First-principles data

formula	space group	case	functional	remark	result
ZrTaIr2Si2	P2_1/m	Ta-site Sc (Sc_Ta), substituted fraction x = 1/4	OFR2	doubtful: it includes the strain energy of another functional's geometry	energy of substitution -1.00 eV
Ba2IrCuO6	Fm-3m	-	DFT (r2SCAN)	doubtful	near-Fermi-level density of states (DOS, window half-width ≈ 0.4 eV) 0.324 states/eV per atom
Ti2CrPt2CuAl2	P-4m2	Ti-site Zr (Zr_Ti), substituted fraction x = 1/8	vdW-DF2	-	near-Fermi-level density of states (DOS, window half-width ≈ 0.4 eV) 0.524 states/eV per atom
TiTaCu(100) slab	P4/nmm	9.5 Å slab	DFT (r2SCAN)	-	surface formation energy 2.35 J/m^2
Sr2PdTeO6	C2/m	-	hybrid DFT (HSE06)	-	formation enthalpy -1.83 eV atom⁻¹
Cs3PoSe	P-6	Po-site S (S_Po) (site 2 of 2), substituted fraction x = 1/6	DFT (LDA)	doubtful: it includes the strain energy of another functional's geometry	energy of substitution -0.47 eV
Ga3Al2P4Sb	Imm2	(010) surface, 4.0 Å film	hybrid DFT (HSE06)	-	electron affinity (EA) 3.42 eV
RaPbTeO6(11-20) slab	P312	11.0 Å slab	r2SCAN+rVV10	-	surface formation energy 1.03 J/m^2
CaNi2Ga2	I4/mmm	neutral vacant Ni site (Va_Ni), 25-atom cell, chemical potentials of the pure elements	PET-OMat-S (machine-learned potential)	-	formation energy E_f 0.89 eV
AuIn2SnBi(11-20) slab	P3m1	6.8 Å slab	DFT-PBEsol	-	vacuum work function 3.99 eV
Sc2GeSe4	R3m	Se-site As (As_Se) (site 1 of 4), substituted fraction x = 1/16	r2SCAN+rVV10	-	lattice parameter along the a axis 3.814 angstrom; cell parameter along the c axis 39.74 angstrom; average distance from the impurity site to the 3 nearest atoms 2.516 angstrom; change in average atomic volume -2.164 %
PtSe	P4_2/m	neutral vacant Pt site (Va_Pt) (site 2 of 3), cell size N_atoms = 32	DFT (r2SCAN)	-	mean radial displacement of the defect's first coordination shell (positive outward) 0.001 angstrom; maximum host-atom displacement 0.065 angstrom